Computed values

We ran HISS on Ca₄LaSe₅ in I4/mmm, No. 139 and found that its computed Eg is 0.00 eV.
We ran r²SCAN on ordered Cd₀.₈Hg₀.₂Se₀.₂Te₀.₈ in Cm, No. 8 and found that its heat of formation is -0.52 eV per atom.
When SrCuAl₂ in R3̄m, No. 166 is calculated with HISS, the near-Fermi-level density of states (DOS, window half-width ≈ 0.4 eV) is 0.442 states/eV per atom.
We ran r²SCAN on Fr4K2I3Cl3 in P-3m1 and found that its ρ is 4.250 g/cm^3, its ⟨dNN⟩ is 3.540 Å, its a-axis lattice constant is 5.075 Å, its c lattice constant is 25.53 Å, its mean bond length at the I site for 6-fold coordination is 3.772 Å and its mean bond length at the Cl site for 6-fold coordination is 3.491 Å.
We ran MS0 on the Rh₄Zn₃Sb (100) surface in I4/mmm, No. 139 (10.8 Å thick film) (remark: doubtful: it includes the strain energy of another functional's geometry) and found that its surface energy is 1.61 J/m2.
We ran GGA-PBEsol on Mg3Hf2TiN6 in C2/m and found that its mean atomic volume is 10.7 Å^3/atom.
When Mg₄ScSe₅ in I4/mmm, No. 139 is calculated with r²SCAN, the heat of formation is -1.50 eV per atom.
When NiO in Fm-3m is calculated with vdW-DF2 (remark: not the ground state; doubtful), the electron spin polarization in an energy window around EF is -1.58 %.